reaction Ru(PhEt)(chd)* + O* → Ru(chd)* + cyclo[C(CH2CH3)CH(O)CHCHCHCH]* on Ru(10-11), PhEt: ethylbenzene, chd: 1,3-cyclohexadiene; optB88-vdW//rev-vdW-DF2 (remark: the same calculation in rev-vdW-DF2 missed its lab check; an adsorbed state has a lower form, perhaps behind a barrier; a lower path, on which other bonds change too, may exist; only an estimate, as no saddle converged); transition-state energy relative to the separately adsorbed reactants 1.44 eV
amidinate-to-amidine conversion on Co(0001) (iPr-amd* + HCOOH* → HiPr-amd* + HCOO*), HiPr-amd: N,N'-diisopropylacetamidine, iPr-amd: N,N'-diisopropylacetamidinate; rev-vdW-DF2 (remark: this method missed its lab check); transition-state energy relative to the separately adsorbed reactants 0.40 eV
reaction RhCl(PF₃)₂* + Al* → Rh(PF₃)₂* + AlCl* on the Rh(211) surface; rev-vdW-DF2 (remark: this method missed its lab check; a bond is so stretched that an adsorbate may be little more than its pieces; the barrier may be far too high, as the path may not begin at the reactant's lowest pose; the path may not begin at the reactant's pose; further bonds break past the saddle); transition-state energy relative to the separately adsorbed reactants 0.75 eV
reaction of Ir(acac)2* with O* to form Ir(CH₃C(O)CHC(CH₂)O)(acac)* and OH* on the Ir(100) surface, acac: acetylacetonate; RPBE//rev-vdW-DF2 (remark: the barrier may be too low, as DFT didn't follow the whole path; the barrier may be far too high, as the path may not begin at the reactant's lowest pose); transition-state energy relative to the separately adsorbed reactants 1.36 eV
surface reaction BF* + H* → HF* + B* on the Pt(111) surface; optB88-vdW//rev-vdW-DF2 (remark: the same calculation in rev-vdW-DF2 missed its lab check; the saddle is only one stage's, and another may be higher; DFT didn't follow the whole path); transition-state energy relative to the separately adsorbed reactants 2.34 eV
the reaction Co(tmeda)Cl2* + SiCl3* → Co(tmeda)Cl* + SiCl4* on Co/Si-terminated CoSi2(110), tmeda: tetramethylethylenediamine; optB88-vdW//rev-vdW-DF2 (remark: the same calculation in rev-vdW-DF2 missed its lab check; a lower minimum lies just before the saddle; only an estimate, as no saddle converged; further bonds break past the saddle; the top lies below the separated reactants or products); transition-state energy relative to the separately adsorbed reactants 0.19 eV
reaction MoH2Cp2* + H* → MoH2(Cp)* + CpH* on Mo(111); RPBE//rev-vdW-DF2 (remark: an adsorbate's ring lies on the surface, and has nearly left its metal; the saddle is only one stage's, and another may be higher; the barrier may be far too high, as the path may not begin at the reactant's lowest pose; DFT didn't follow the whole path); transition-state energy relative to the separately adsorbed reactants 1.82 eV
H₂O* + I* → HI* + OH* step on Al-terminated ZrAl₃(110) with the D0₂₃ structure; RPBE//rev-vdW-DF2; transition-state energy relative to the separately adsorbed reactants 0.90 eV